[ωB97X-D3(BJ)] gaseous In(OAc)2⁺, singlet, cation of: bis(acetato)indium: center-to-ligand In-O separation = 2.097 angstrom, minimum O-In-O angle = 63 °, θ_max(O–In–O) = 137 °